First-principles data

Task: estimate the RPBE result for a C monomer on Al(100) (remark: the same calculation in r2SCAN+rVV10 missed its lab check on barriers).
Answer: minimum activation energy for surface diffusion by hopping 0.649 eV